## Gd$_2$CuO$_4$ (I4/mmm, No. 139)
r²SCAN+U results
magnetic moment: 0.00 μB per atom

## ZrTa$_2$Zn (P4mm, No. 99)
DFT (r2SCAN) results
volume: 18.2 Å³ per atom